| crystal | space group | functional | magnetisation μ0M [T] | degree of spin polarisation at the Fermi energy [%] |
|---|---|---|---|---|
| Mn2CoRhAs2 | Pm | r2SCAN | 0.92 | -17 |